{"compound": "La3IrAu", "space_group": "Cmcm", "method": "GGA-PBEsol", "lowest optical phonon at the zone centre (negative if imaginary) [cm⁻¹]": 26.25}
{"compound": "Y6Al2N", "space_group": "Fm-3m", "method": "PET-MAD-S 1.6 (machine-learned potential)", "lowest optical phonon at the zone centre (negative if imaginary) [cm⁻¹]": 47.97}
{"compound": "ZrCoC", "space_group": "P-62m", "method": "SevenNet-0 (machine-learned potential)", "lowest optical phonon at the zone centre (negative if imaginary) [cm⁻¹]": 90.13}
{"compound": "Nb2RuAl3", "space_group": "P6_3/mmc", "method": "MACE-MPA-0 (machine-learned potential)", "lowest optical phonon at the zone centre (negative if imaginary) [cm⁻¹]": 72.85}
{"compound": "BeZn4S5", "space_group": "I-4m2", "method": "GGA-PBEsol", "lowest optical phonon at the zone centre (negative if imaginary) [cm⁻¹]": 71.18}
{"compound": "Ca5Zn4Ga", "space_group": "P4/mmm", "method": "GGA-PBEsol", "lowest optical phonon at the zone centre (negative if imaginary) [cm⁻¹]": 53.03}
{"compound": "VHfNbC3", "space_group": "P3m1", "method": "GGA-PBEsol", "lowest optical phonon at the zone centre (negative if imaginary) [cm⁻¹]": 131.7}
{"compound": "Ta7Mo", "space_group": "I4/mmm", "method": "SevenNet-0 (machine-learned potential)", "lowest optical phonon at the zone centre (negative if imaginary) [cm⁻¹]": 67.66}
{"compound": "Ca2AsH", "space_group": "P4/nmm", "method": "SevenNet-l3i5 (machine-learned potential)", "lowest optical phonon at the zone centre (negative if imaginary) [cm⁻¹]": 66.24}
{"compound": "SrCuGaN", "space_group": "P4/nmm", "method": "GGA-PBEsol", "lowest optical phonon at the zone centre (negative if imaginary) [cm⁻¹]": 85.19}
{"compound": "TiTaAlN", "space_group": "P-6m2", "method": "MACE-MPA-0 (machine-learned potential)", "lowest optical phonon at the zone centre (negative if imaginary) [cm⁻¹]": 69.98}
{"compound": "Pd2Sn3", "space_group": "P6_3/mmc", "method": "PET-OMat-S (machine-learned potential)", "lowest optical phonon at the zone centre (negative if imaginary) [cm⁻¹]": 41.16}
{"compound": "LaNb2Al4", "space_group": "I4/mmm", "method": "PET-MAD-S 1.6 (machine-learned potential)", "lowest optical phonon at the zone centre (negative if imaginary) [cm⁻¹]": 114.0}
{"compound": "Ca2AlSi", "space_group": "Amm2", "method": "GGA-PBEsol", "lowest optical phonon at the zone centre (negative if imaginary) [cm⁻¹]": 150.5}
{"compound": "CsRbH2Cl4", "space_group": "I422", "method": "PET-MAD-S 1.6 (machine-learned potential)", "lowest optical phonon at the zone centre (negative if imaginary) [cm⁻¹]": 38.12}
{"compound": "TiBiSe2", "space_group": "P-6m2", "method": "SevenNet-l3i5 (machine-learned potential)", "lowest optical phonon at the zone centre (negative if imaginary) [cm⁻¹]": 21.05}
{"compound": "Co4Cu3", "space_group": "R-3m", "method": "PET-OMat-S (machine-learned potential)", "lowest optical phonon at the zone centre (negative if imaginary) [cm⁻¹]": 52.66}
{"compound": "BaPd2SnSb", "space_group": "P4/nmm", "method": "PET-MAD-S 1.6 (machine-learned potential)", "lowest optical phonon at the zone centre (negative if imaginary) [cm⁻¹]": 18.58}
{"compound": "Sr3Au2Sn2", "space_group": "C2/m", "method": "GGA-PBEsol", "lowest optical phonon at the zone centre (negative if imaginary) [cm⁻¹]": 51.58}
{"compound": "V2Fe", "space_group": "P-3m1", "method": "PET-OMat-S (machine-learned potential)", "lowest optical phonon at the zone centre (negative if imaginary) [cm⁻¹]": 228.3}
{"compound": "MgCd4SeTe4", "space_group": "Cm", "method": "GGA-PBEsol", "lowest optical phonon at the zone centre (negative if imaginary) [cm⁻¹]": 32.67}
{"compound": "Ta4GaB", "space_group": "P4/mcc", "method": "PET-MAD-S 1.6 (machine-learned potential)", "lowest optical phonon at the zone centre (negative if imaginary) [cm⁻¹]": -151.4}
{"compound": "La2PdAs", "space_group": "Cmcm", "method": "MACE-MPA-0 (machine-learned potential)", "lowest optical phonon at the zone centre (negative if imaginary) [cm⁻¹]": 36.18}
{"compound": "La2Rh2Au", "space_group": "Cmmm", "method": "MACE-MPA-0 (machine-learned potential)", "lowest optical phonon at the zone centre (negative if imaginary) [cm⁻¹]": 45.09}